TPSS gives Ga substituting for Al in wurtzite AlN [P63mc] (1 in 24) (remark: doubtful: it includes the strain energy of another functional's geometry) an energy of substitution of 1.98 eV.
DFT-r2SCAN predicts that monoclinic NaLi3Nb4O12 [C2] has a mean electronic dielectric constant ε_∞ of 3.877 and a mean long-wavelength refractive index of 1.969.
DFT-PBEsol predicts that a neutral Lu monovacancy in xenotime-type LuAsO4 (simulation box of 48 atoms) has a total magnetization of the cell of 3 μB and a highest spin magnetic moment among all atomic sites of 0.198 μB.
DFT-PBEsol gives a Mn-on-Mo substitution in rhombohedral TaWMoN3 [R3] (substituted fraction x = 1/4) a cell parameter a of 4.985 angstrom, a lattice constant c of 8.493 angstrom, a mean dopant–neighbour distance over the 6 closest atoms of 2.222 angstrom and an atomic volume change ΔΩ/Ω_0 of -0.681 %.
RPBE predicts that the (110) surface of NiRu [P4/mmm] (7.2 Å film) has an E_vac − E_F of 4.55 eV.
DFT-PBE gives the (11-20) surface plane of trigonal MgCdS2 [P3m1] (6.2 Å thick layer) an electron affinity of 3.67 eV.
PET-OMat-S (machine-learned potential) predicts that a Hf-on-Zr substitution in orthorhombic ZrP2 [Pnma] (substituted fraction x = 1/8) has an energy of substitution of 0.17 eV.
DFT-PBE gives the (11-20) surface plane of rhombohedral CoAl [R-3m] (4.1 Å thick layer) an average nearest-neighbor distance of 2.417 angstrom, a slab thickness between the outermost nuclei of 2.811 angstrom and a shortest interatomic contact of 2.306 angstrom.
PET-MAD-S 1.6 (machine-learned potential) gives the (001) surface plane of tetragonal Zr2N [P42/mnm] (4.9 Å thick layer) a surface energy σ of 2.39 J/m^2.
MACE-MPA-0 (machine-learned potential) gives a neutral B monovacancy (next to 4 N) in trigonal B3N2P [P3m1] (24-atom simulation cell, with respect to the elemental phases) a defect formation enthalpy ΔH_f of 2.64 eV.
DFT-PBEsol gives a neutral Au-on-In antisite in AuIn2Sb2 [P-1] (30-atom cell) an average nearest-neighbor outward relaxation at the defect site of -0.087 angstrom and a maximum host-atom displacement of 0.392 angstrom.
DFT-PBE gives a Nb-on-Ta substitution (site 1 of 2) in trigonal TaSiC2 [P3m1] (+1.5% biaxial strain in the (0001) plane (indexed on the ordered cell), 1 in 8) a cell parameter a of 3.270 angstrom, a lattice constant c of 10.91 angstrom, a mean dopant–neighbour distance over the 4 closest atoms of 2.101 angstrom and an atomic volume change ΔΩ/Ω_0 of 0.005 %.
PBE+D3(BJ) gives a two-dimensional crystal of monoclinic InAlS3 [Cm] (2-layer) (remark: doubtful) an electron effective mass m* of 0.44 m_0.
DFT-r2SCAN gives monoclinic Zn2SSe [Cm] a cell volume per atom of 21.1 A^3/atom.
DFT-PBE gives the (001) surface plane of cubic Ti2C [Fd-3m] (8.6 Å thick layer) an E_vac − E_F of 3.79 eV.
DFT-HSE06 predicts that monoclinic Ca2TiMn2O8 [C2/m] has a highest spin magnetic moment among all atomic sites of 2.581 μB.